DFT results

We ran r2SCAN on r2SCAN+rVV10 geometries on intact adsorbed MoOCl4 on 0.25 ML O(hcp)/Ru(0001)-(2×2) (adsorbed at a surface density of 0.99 × 10¹⁴ per cm²) (remark: at best metastable, as a reacted form is lower) and found that its post-adsorption work function φ is 6.01 eV.

When intact adsorbed NH2 on bare Cu(111) surface (adsorbed at a surface density of 1.14 × 10¹⁴ per cm²) is calculated with r2SCAN on r2SCAN+rVV10 geometries, the post-adsorption work function φ is 4.42 eV.

We ran r2SCAN on r2SCAN+rVV10 geometries on intact adsorbed O3 on bare Ir(111) surface (adsorbed at a surface density of 0.98 × 10¹⁴ per cm²) (remark: at best metastable, as a reacted form is lower) and found that its post-adsorption work function φ is 5.86 eV.

We ran r2SCAN on r2SCAN+rVV10 geometries on reacted TiCl4 (split into Cl2Ti (on Mo and O) and 2 × Cl (on Mo)) on (110) surface of molybdenum with a 2×1 superstructure of oxygen in threefold hollows at half-monolayer coverage (adsorbed at a surface density of 0.89 × 10¹⁴ per cm²) (remark: other products may be lower) and found that its post-adsorption work function φ is 5.36 eV.

When reacted PCl3 (split into P (on Al and Ni) and 3 × Cl (on Al and Ni)) on bare NiAl(110) (coverage 1.08 per nm²) is calculated with r2SCAN on r2SCAN+rVV10 geometries (remark: other products may be lower), the post-adsorption work function φ is 5.02 eV.

When reacted EtSH (split into C2H5S (on Ru) and H (on Ru)) on clean RuAl(110) (adsorbed at a surface density of 1.00 × 10¹⁴ per cm²) is calculated with r2SCAN on r2SCAN+rVV10 geometries (remark: other products may be lower), the post-adsorption work function φ is 4.27 eV.

When intact adsorbed MeSH on pristine (001) facet of C54-type TiSi2 (adsorbed at a surface density of 0.64 × 10¹⁴ per cm²) is calculated with r2SCAN on r2SCAN+rVV10 geometries (remark: the thin slab distorts; the surface is metastable, as it has a lower form), the post-adsorption work function φ is 3.38 eV.

We ran r2SCAN on r2SCAN+rVV10 geometries on the adsorbed product of the step HfCl4 → HfCl3* + Cl* on bare TiN(100) (coverage 0.86 per nm²) (remark: the program warned about the relaxation's electronic state; the product may have lower forms) and found that its post-adsorption work function φ is 3.73 eV.